Simulation summary

MgZnTe2 in P-4m2, +3% biaxial strain in the (001) plane by GW (G₀W₀@PBE) → computed band gap 2.31 eV
OsPt2 in Immm by PBE → transverse speed of sound in a polycrystal 2.467 km/s, elastic Debye temperature 332.6 K
HfTi2 in No. 12 by PBE → density of states within about 0.2 eV of the Fermi level 1.101 states/eV per atom
LaYTe6, isolated sheet, +0.75% in-plane biaxial strain by WC → density of states within about 0.2 eV of the Fermi level 0.271 states/eV per atom
GeSnO4 in Cmmm by AM05 → lowest optical phonon at the zone centre (negative if imaginary) 47.07 cm⁻¹
CoAl2O4 in Fd-3m by r²SCAN → magnetic moment 0.00 μB/atom
ScInAl2O6 in No. 146, -4.5% strain along [0001], no Poisson relaxation by PBE → electron effective mass 0.41 m_e
EuHfSSe2 in No. 62 by PBE+U → largest spin moment on one atom 6.720 μB
β-silicon nitride, shear strain of +6.75% between the [0001] and [11-20] directions by HSE06@PBE → computed smallest direct gap 5.980 eV [experiment: unstrained Si3N4 (γ, spinel, Fd-3m): band gap 5.05 eV (direct)]
MnNiP2S6 in No. 5, -3.6% biaxial strain parallel to (001) by TASK → largest spin moment on one atom 4.332 μB
Li2SrGa2 in I4/mmm, +3% biaxial strain in the (001) plane, other dimensions held by PET-OMat-S (machine-learned potential) (remark: without LO-TO splitting) → highest zone-center phonon 299 cm-1
TiVO4, isolated sheet, +1.5% in-plane uniaxial strain perpendicular to the shortest lattice vector by PBE → magnetic moment 0.17 μB/atom
HfSi3O8 in C2, on the lattice of GeSi3O8 by PBEsol+U (remark: doubtful) → hole mass (harmonic mean over directions) 3.008 m_e
CoCu3 in No. 65, uniaxial [100] strain of +3% by PBEsol → magnetic moment 0.33 μB/atom
GeSi2 in No. 119 by MACE-MPA-0 (machine-learned potential) → elastic constant C44 57.43 GPa, Poisson's ratio (Hill average) 0.260, Vickers hardness (empirical estimate) 6.753 GPa, longitudinal speed of sound in a polycrystal 6.414 km/s, transverse speed of sound in a polycrystal 3.653 km/s, elastic Debye temperature 436.3 K
Al5P4As in I-4, -1% biaxial strain in the (001) plane by PBEsol → lattice constant a 8.627 Å, lattice constant c 5.568 Å, density 2.675 g/cm³, mean distance to the nearest neighbour 2.369 Å, shortest distance from P to its first shell of neighbours 2.361 Å, longest distance from P to its first shell of neighbours 2.367 Å